formula; space group; case; functional; remark; E_form [eV]
Hg2Zn3S5; Cm; neutral Hg vacancy (site 1 of 2), 30-atom cell, from the pure elements; PET-OMAD-S (machine-learned potential); -; 1.98
hexagonal diamond (C); -; neutral point defect F_i, 72-atom host supercell, chemical potentials taken from the elemental phases; SevenNet-l3i5 (machine-learned potential); -; 9.11
C15b ZrCu5; -; neutral point defect B_i, Zr-rich case, periodic cell with 24 atoms; LDA; doubtful: it includes the strain energy of another functional's geometry; 1.03
ordered In0.5Ga0.25Al0.25N; I-4; neutral point defect Al_Ga, 32-atom host supercell, chemical potentials taken from the elemental phases; r²SCAN; doubtful: it includes the strain energy of another functional's geometry; -1.87
Cs3NbO8; I-42m; neutral Cs vacancy (12-fold site), 48-atom cell, from the pure elements; MACE-MPA-0 (machine-learned potential); -; 3.20
SnPt2Te6; P-3m1; neutral Sn-on-Pt antisite, 36-atom cell, from the pure elements; PET-MAD-S 1.6 (machine-learned potential); -; 1.09
ordered Cu3Sn0.5Ge0.5; Pmm2; neutral point defect V_Cu (site 4 of 4), 32-atom host supercell, chemical potentials taken from the elemental phases; SevenNet-l3i5 (machine-learned potential); -; 0.28
InFeO3; P63/mmc; neutral point defect V_In, 30-atom host supercell, chemical potentials taken from the elemental phases; RPBE; doubtful: it includes the strain energy of another functional's geometry; 2.00